| crystal | symmetry | system | functional | calculated bandgap energy [eV] | measured |
|---|---|---|---|---|---|
| CsAuC2N2 | R-3 | - | HSE06@PBE | 4.31 | - |
| 24R-silicon carbide | - | +3% equibiaxial strain in (0001) | optB88-vdW | 1.66 | unstrained SiC (24R, R3m): band gap 2.73 eV |